First-principles data

Formula; Symmetry; System; Theory; Result
ZnMn2CrO6; R3; +1.5% biaxial strain in the (0001) plane, other dimensions held; r²SCAN; "highest spin magnetic moment among all atomic sites 3.445 μB; E_strained − E_unstrained 6.247 meV per atom; direction-averaged in-plane stress σip (positive for tension) 7.203 GPa"
rhombohedral CrRbSe₂; R3̄m, No. 166; spins up-up-down-down; PBEsol+U; "highest spin magnetic moment among all atomic sites 3.140 μB; magnetic energy difference ΔE vs. the FM-start calculation 86.73 meV per Cr atom"
trigonal MnYCsCl₆; P3̄1m, No. 162; -; BLYP; highest spin magnetic moment among all atomic sites 4.521 μB
tetragonal Pu₂SOF₂; P4̄m2, No. 115; P-4m2 order with 100% unlike pairs; HSE12; highest spin magnetic moment among all atomic sites 4.515 μB